1. N(ads) on bare Re(0001), atomic adsorption, 0.95 adsorbates per nm²: RPBE length of the shortest adsorbate-to-surface N-Re bond 1.97 angstrom